formula & space group & system & method & volume [Å³/atom] \\
\hline
ordered PbS₀.₅Se₀.₅ & #141 & under 1 GPa pressure & r²SCAN-L & 28 \\